According to DFT-PBEsol, Al3Zr (amorphous) (melt-and-quench method) (remark: a learned potential made the glass) has a typical nearest-neighbour Zr–Zr separation of 3.31 Å, a typical distance from Zr to its nearest Al neighbor of 2.79 Å and a typical nearest-neighbour Al–Al separation of 2.61 Å.